* Y2FePt9 [P4/mmm]: r2SCAN meta-GGA n(Y 4d) per atom summed over filled states 2.2, centroid of the occupied Y 4d PDOS (EF = 0) -3.41 eV, n(Fe 3d) per atom summed over filled states 6.3, centroid of the occupied Fe 3d PDOS (EF = 0) -4.24 eV, n(Pt 5d) per atom summed over filled states 9.0, centroid of the occupied Pt 5d PDOS (EF = 0) -3.22 eV
* Bi5Sb3 [Cm]: r2SCAN+rVV10 product of resistivity and electron mean free path along the least favourable axis 356 ×10⁻¹⁶ Ω m²
* FeIr₂Pd [R3m, No. 160]: r2SCAN meta-GGA abs(m_spin) on Fe (SOC) 3.01 Bohr magnetons
* La₂NiIrGe₄ [Amm2, No. 38]: r2SCAN meta-GGA n(La 5d) per atom summed over filled states 2.2, centroid of the occupied La 5d PDOS (EF = 0) -2.66 eV, n(La 4f) per atom summed over filled states 0.2, centroid of the occupied La 4f PDOS (EF = 0) -1.81 eV, n(Ni 3d) per atom summed over filled states 8.8, centroid of the occupied Ni 3d PDOS (EF = 0) -2.12 eV
* Mg6ZnGa [Amm2]: r2SCAN meta-GGA spectral extent of optical hyperbolicity 0.00 eV, interband ε2 averaged over 800–2500 nm 85
* Zr₄Pd₃Pt [Pm, No. 6]: r2SCAN meta-GGA Zr 4d PDOS at EF (states/eV/Zr atom) 0.98, Pd 4d PDOS at EF (states/eV/Pd atom) 0.14, Pt 5d PDOS at EF (states/eV/Pt atom) 0.12
* Ni₂Bi₃ [R3̄c, No. 167]: r2SCAN meta-GGA absolute value of the nuclear quadrupole coupling constant of bismuth 405 MHz, highest pure quadrupole resonance frequency of bismuth 67.0 MHz
* Pt6InGe [P4/mmm]: r2SCAN meta-GGA interband ε2 at 0.5 eV 10, interband ε2 at 0.75 eV 19, interband ε2 at 1 eV 27, interband ε2 at 1.25 eV 31, interband ε2 at 1.5 eV 38, interband ε2 at 2 eV 37
* CaCuZnGa2 [I-4m2]: r2SCAN meta-GGA zz component of the Ga electric-field-gradient tensor in its principal axis system 1.61 ×10²¹ V/m², gallium electric field gradient (EFG) asymmetry parameter 0.10, absolute value of the nuclear quadrupole coupling constant of gallium 6.66 MHz, highest pure quadrupole resonance frequency of gallium 3.33 MHz
* NbFe₂Ni₉ [P4/mmm, No. 123]: r2SCAN meta-GGA maximum spin moment within an atomic sphere 3.27 Bohr magnetons
* TmAuAl [Pnma, No. 62]: r2SCAN meta-GGA spectral extent of optical hyperbolicity 0.00 eV, interband ε2 averaged over 800–2500 nm 33
* Ru12Zn2P7 [P-6]: r2SCAN meta-GGA plasma frequency ωp 0.81 eV, Fermi velocity vF (rms) 1.01 ×10⁵ m/s, resistivity–mean free path product (ρλ) 87.1 ×10⁻¹⁶ Ω m², lowest free-carrier plasma energy 0.49 eV, maximum Drude plasma frequency 1.21 eV, figure of merit ρλ along the optimal transport axis 41.1 ×10⁻¹⁶ Ω m²